We ran r²SCAN on PdCuZnGa (F-43m) and found that its electrons per atom (filled shells, Ga 4s) is 1.3, its band centre from the Fermi level (filled shells, Ga 4s) is -7.45 eV, its electrons per atom (filled shells, Ga 4p) is 2.9 and its band centre from the Fermi level (filled shells, Ga 4p) is -3.88 eV.
When Bi₂ZnF₁₂ (bismuth zinc fluoride) (P1̄, no. 2) is calculated with r2SCAN+rVV10, the bulk over shear modulus is 1.54, the longitudinal sound speed is 3.00 km/s, the transverse sound speed is 1.77 km/s, the mean sound speed is 1.96 km/s, the Debye temperature is 246 K and the minimum lattice thermal conductivity is 0.65 W/(m K).
When orthorhombic Al₆Mn is calculated with r²SCAN, the states at the Fermi level per eV per atom of its element (Mn 3d) is 0.78 and the states at the Fermi level per eV per atom of its element (Al 3p) is 0.15.
When Ba2Pd3In (R-3m) is calculated with r²SCAN, the plasma frequency is 3.37 eV, the rms Fermi velocity is 4.02 ×10⁵ m/s, the resistivity times mean free path is 18.8 ×10⁻¹⁶ Ω m², the lowest plasma frequency is 3.29 eV, the highest plasma frequency is 3.53 eV and the resistivity times mean free path along best axis is 14.6 ×10⁻¹⁶ Ω m².
When Na₂HgPb intermetallic (F4̄3m, no. 216) is calculated with r²SCAN, the states at the Fermi level is 0.14 per eV per atom.
We ran r²SCAN on Sc₄Pd₂AgGa intermetallic (R3̄m, no. 166) and found that its elastic constant (C11) is 160 GPa, its elastic constant (C12) is 80.9 GPa, its elastic constant (C13) is 71.8 GPa, its elastic constant (C33) is 164 GPa, its elastic constant (C44) is 35.2 GPa and its elastic constant (C14) is -10.8 GPa.
We ran r2SCAN+rVV10 shifted to the HSE06 gap on SrTcO4I (C2/m) and found that its calculated onset above band gap is 0.14 eV, its onset of direct absorption at 10 per μm is 2.47 eV, its direct absorption at 589 nm is 0.00 per μm and its efficiency of an ideal solar cell 0.5 μm thick by direct absorption is 16.4 %.
We ran r²SCAN on Ag₆Cl₅F (C2/m, no. 12) and found that its hole mass (along [10−1]) is 0.76 m_e, its hole mass (along b) is 1.4 m_e and its hole mass (along [101]) is 3.0 m_e.
When SrMgH4 (Cmc21) is calculated with r2SCAN shifted to the HSE06 gap, the refractive index at 589 nm (along a) is 1.96, the refractive index at 589 nm (along b) is 1.97 and the refractive index at 589 nm (along c) is 1.94.
We ran r²SCAN on Cm₂AuP₂O (C2/m, no. 12) and found that its nearest neighbours (P–P) is 2.21 Å, its nearest neighbours (Cm–O) is 2.33 Å and its nearest neighbours (Au–P) is 2.41 Å.
We ran r²SCAN on Mg₃Zn₄Ga₂ intermetallic (C2/m, no. 12) and found that its elastic constant (C11) is 100 GPa, its elastic constant (C12) is 36.9 GPa, its elastic constant (C13) is 62.4 GPa, its elastic constant (C22) is 143 GPa, its elastic constant (C23) is 44.6 GPa and its elastic constant (C33) is 72.0 GPa.
We ran r²SCAN on Li₅Au₅Ge₂ (lithium gold germanide) (R3̄m, no. 166) and found that its colour CIELAB (L*) is 78, its colour CIELAB (a*) is 3, its colour CIELAB (b*) is 6 and its colour CIELAB (C*) is 7.